CH3C(C)NC(CH3)NC(CH2)CH2 adsorbed on Cu(111) | rev-vdW-DF2 | shortest C–Cu bond length between adsorbate and surface: 1.91 Å | shortest N–Cu bond length between adsorbate and surface: 1.99 Å | longest C-C bond length in the adsorbate: 1.51 Å | longest intra-adsorbate C-N bond length: 1.41 Å